Computed values

| Crystal | Symmetry | Functional | Total magnetic moment per atom [μB per atom] |
|---|---|---|---|
| AlCr4Ti | F-43m | r2SCAN | 0.0 |